Calculated properties

optB88-vdW//r²SCAN+rVV10 predicts that the reaction [C4H7O2]* + Ru(EtCp)2 → EtCp* + [C4H7O2]Ru(EtCp) (Ru(EtCp)2 = bis(ethylcyclopentadienyl)ruthenium) at a full inhibitor layer of butanoic acid (bound by nPrCOOH + OH* → C4H7O2* + H2O; 0.7 per nm²) on methylated amorphous SiO2 (a model of SiOCH), with 2.8 Si-CH3 and 1.4 OH per nm² (1.45 nm² cell) (remark: not checked against measurements; a higher saddle may lie on the way; from a constrained structure, not a true saddle; one patch of a glass that a learned potential made; the slab may have a lower form) has a transition-state energy (relative to the separated reactants) of 1.99 eV and an activation barrier (from the adsorbed state) of 2.90 eV.